{"compound": "CdY", "space_group": "Pm-3m", "method": "PBEsol", "D(E) averaged from about 0.2 eV below to about 0.2 eV above EF [states/eV per atom]": 1.150, "mean Fermi velocity ⟨vF⟩ [10⁵ m/s]": 3.034}